At the HSE06 level, the Al_Si–Be_Si pair in 4H-SiC (4H polytype, charge 0, spin 1/2, on the hexagonal site of Si and the quasi-cubic site of Si, about Cs symmetry, nucleus: Be with 2 C at 1.74 to 1.80 Å, part of the defect, 2.08 Å from the atom with the most spin) (remark: the ground state is unsure; may be spin-contaminated) shows an isotropic ⁹Be HFCC a_iso of 9.02 MHz, a ⁹Be anisotropic hyperfine parameter b (A∥ = a + 2b) of 2.00 MHz, an e²qQ/h (⁹Be) of -1.58 MHz, a η_EFG of 0.40, an atomic spin population (Voronoi partitioning) of 0.107 electrons and a local s-channel spin population (PAW-sphere projection) of -0.005 electrons.